DFT results

With PBEsol, we obtain for a sheet of CrBr3 an a-axis length of 6.293 Å, a mean NN distance of 2.479 Å, a height difference Δz between the highest and lowest atoms of 2.838 Å and a mean interatomic distance between bromine and its 2 nearest neighbouring atoms of 2.479 Å.
With PBEsol, we obtain for cobalt at the nickel position (site 1 of 2) in monoclinic Ni₂GeSi (P2₁/m) (with 12.5% cobalt) an a-axis length of 5.225 Å, a b of 3.339 Å, a lattice constant c of 5.687 Å, a ⟨d⟩ from the doped site to its 10 NNs of 2.501 Å and a lattice volume change on a per-atom basis of -0.519 %.
Calculations on indium at the cadmium position in cubic perovskite CdCsF₃ (Pm3̄m) (substitution level 1/8) with PBE yield an a-axis length of 4.564 Å, a ⟨d⟩ from the doped site to its 6 NNs of 2.195 Å and a lattice volume change on a per-atom basis of 1.097 %.
With PBE+D3(BJ), we obtain for arsenic at the sulfur position (site 1 of 3) in trigonal ZrHfS₃Se (P3m1) (substitution level 1/12) an a-axis length of 3.642 Å, a lattice constant c of 11.51 Å, a ⟨d⟩ from the doped site to its 3 NNs of 2.689 Å and a lattice volume change on a per-atom basis of -1.244 %.